Calculated properties

M08-SO run on trigonal KNaPH (#156), Ba_K defect, 1 in 18 finished: theoretical widest gap near the Fermi level = 1.371 eV, largest spin moment on one atom = 0.006 μB
mBEEF run on orthorhombic SrAs (#71) finished: theoretical widest gap near the Fermi level = 0.439 eV, theoretical gap between filled and empty levels = 0.439 eV